Crystal  Symmetry  Theory  Remark  Net magnetic moment [μB per atom]
LaNiIr  Imma  r2SCAN  -  0.00
RhTaO4  I41md  r2SCAN+rVV10  -  0.00
TiPd3In  C2/c  r2SCAN  -  0.00
In17RuSe27  P1  r2SCAN+rVV10  the magnetic order is undecided  0.00
CuTaO3  C2/m  HSEsol  -  0.00
ordered ZnSe0.75S0.25  R3m  r2SCAN+rVV10  -  0.00
RaBa5Ta36O96  C2  r2SCAN  -  0.00
LiNiO2  C2/m  r2SCAN  the magnetic order is undecided  0.25
Y3Pd7As4  C2/m  r2SCAN  -  0.00
Ti3PdAl4  P4/mmm  r2SCAN  -  0.00
Sm3Au3Sb4  I-43d  r2SCANh  4f moments left out  0.00
K3AlO3  C2/m  r2SCAN  -  0.00
BaSn3S4  Pm  HSE06+D3  -  0.00
Ca2ZnAsN  P4/mmm  r2SCAN+rVV10  -  0.00
VMoC  P3m1  PBEsol  -  0.00
Cs2HgTe  Fm-3m  r2SCAN+rVV10  -  0.00
Ca3In2As4  Pnnm  r2SCAN+rVV10  -  0.00
Mg2GeSiP4  I-4  r2SCAN  -  0.00
Fe2Ga3  P-3m1  PBEsol  -  0.00
Ca8La  I4/mmm  r2SCAN  -  0.00
SrYBiSe4  P2/m  r2SCAN+rVV10  -  0.00
GeMoO4  C2/m  r2SCAN+U  -  0.00
cuprite-type gold(I) oxide  -  r2SCAN  -  0.00
Ti4GeN3  P63/mmc  r2SCAN+rVV10  -  0.00